Calculated properties

## Mo2V7 in C2/m, monoclinic
PBEsol results
remark: without LO-TO splitting
ω_max(Γ): 282 cm^-1

## A15 V3Pt in Pm-3n, Sb substituting for Pt, 1 in 8
PET-MAD-S 1.6 (machine-learned potential) results
energy of substitution: 1.07 eV

## Sn3SiO8 in P2/m, monoclinic
PBEsol results
largest normal-mode wavenumber at the simulation cell's Brillouin-zone center: 834.5 cm^-1

## CoPdGe2Si2 in R3m
optB86b-vdW results
average DOS within approximately ±0.4 eV of the Fermi level: 0.290 states/eV per atom